r²SCAN+rVV10 run on polar o-phase (Pca21) HfO2 containing uncompensated O vacancies at a site concentration of 3.12%, no applied stress, Hf32O62 model cell, single-domain crystal, axis convention: 1 the longest axis, 3 parallel to P on the fluorite-referenced branch (remark: not checked against measurements) finished: elastic constant C11 = 405 GPa, elastic constant C22 = 403 GPa, elastic constant C33 = 375 GPa, elastic constant C23 = 127 GPa, elastic constant C13 = 117 GPa, elastic constant C12 = 157 GPa